Computed values

Formula; Case; Theory; Remark; Result
InGaZnO4 (amorphous); "O atom (bonded to 1 Ga and 2 Zn; to 2 In and 1 Zn without the defect; 1.78 Å from the defect) at interstitial H (charge -1; as a hydroxyl; nearest metals Zn at 2.2 Å, Ga at 2.4 Å, Ga at 2.6 Å, In at 2.7 Å and Ga at 3.1 Å)"; DFT-r2SCAN; "such values missed their lab check; a learned potential made the glass; the structure isn't a minimum in HSE06; metals trap two of the electrons, and in HSE06 such forms are almost never as stable as charge +1; includes a lasting rearrangement of the glass; the sign means little, as η is near 1"; "quadrupole coupling C_Q of ¹⁷O -2.95 MHz; field-gradient asymmetry η 0.99"
non-crystalline SiO2 with 4.1 surface OH per nm²; reaction O-H* + SiMe3(NEt2) → O-SiMe2(NEt2)* + CH4 (first ligand exchange), in-plane supercell area 1.45 nm²; r²SCAN+rVV10; one patch of a glass that a learned potential made; "zero-point correction to the activation barrier (from the adsorbed state) -0.12 eV; zero-point correction to the transition-state energy (relative to the separated reactants) -0.09 eV; zero-point correction to the adsorption energy before reaction 0.03 eV; zero-point correction to the reaction energy (from the separated reactants to the separated products) -0.04 eV"